DFT results

At the PBEsol0 level, delafossite LaCuO2 in R-3m shows a calculated largest eigenvalue gap in the neighborhood of the Fermi level of 4.655 eV and a calculated HOMO-LUMO gap of 4.655 eV.
At the DFT (LDA) level, a (001)-oriented LaNiGe2 surface in Pnma (15.7-Å-thick slab) shows a density of states within about 0.2 eV of the Fermi energy of 0.548 states/eV per atom.
At the hybrid DFT (HSE06) level, Ti4CuNiAl6 in P-3m1 (remark: doubtful) shows a cell volume per atom of 15.0 Å^3/atom.
According to N12, Mg6STe5 in C2/m has a Voigt–Reuss–Hill shear modulus of 35.17 GPa, a VRH Young's modulus of 85.82 GPa, a Γ-point frequency of the computational cell's topmost phonon branch of 292.7 cm⁻¹, a polycrystalline Poisson's ratio ν (Hill average) of 0.220, a longitudinal acoustic velocity (polycrystalline average) of 4.557 km s⁻¹ and an aggregate shear-wave velocity V_S of 2.730 km s⁻¹.
At the DFT (r2SCAN) level, PdAu3 in Pmm2 shows a density of states within about 0.4 eV of the Fermi energy of 0.340 states/eV per atom.
According to DFT (r2SCAN), Sc2IrPd3Si4 in C222 has a density of states within about 0.4 eV of the Fermi energy of 0.404 states/eV per atom.
According to r2SCAN+D3(BJ), neutral interstitial chlorine in argyrodite Li6PO5Cl (52 atoms/cell) has a total spin moment m_s of the cell of 1 μB and a largest local magnetic moment (spin contribution) of 0.397 μB.
According to r2SCAN+SOC, CdZn4Se2Te3 in R3m has a CBM effective mass of 0.10 m_0.
According to hybrid DFT (HSE06), a neutral strontium antisite on the cesium site in CsSrF3 in P4/mbm (40-atom simulation cell, with respect to the elemental phases) (remark: doubtful: it includes the strain energy of another functional's geometry) has an energy of formation of 1.35 eV.
At the GAM level, Bi4As3 in R-3m shows a density of states within about 0.4 eV of the Fermi energy of 0.533 states/eV per atom.
According to r2SCAN+D4, a neutral sulfur vacancy (site 3 of 3) in ordered ZnS0.5Se0.5 in P1 (36-atom simulation cell, with respect to the elemental phases) (remark: doubtful: it includes the strain energy of another functional's geometry) has an energy of formation of 4.31 eV.
According to DFT (r2SCAN), iron replacing cobalt in SrCo2Ga3 in Cmcm (1-in-8 replacement) (remark: doubtful: the cells may be in different spin or electronic states, so their differences needn't come from the stated change) has a substitution energy E_sub of -0.60 eV.
According to DFT-PBEsol, a (11-20)-oriented PtPd2Te3Se3 surface in P3m1 (5.9-Å-thick slab) has a work function φ of 5.01 eV.
According to LAK, iridium replacing indium in chalcopyrite AgInSe2 (1-in-10 replacement) (remark: doubtful: it includes the strain energy of another functional's geometry) has a substitution energy E_sub of 3.46 eV.
According to DFT (LDA), a (001)-oriented tetragonal CsTcO4 surface (10.4-Å-thick slab) has an electron affinity of 4.05 eV.
According to DFT-PBEsol, Cr3Ta2NbC6 in P3m1 has a lattice parameter along the a axis of 3.063 Å and a c lattice constant of 14.34 Å.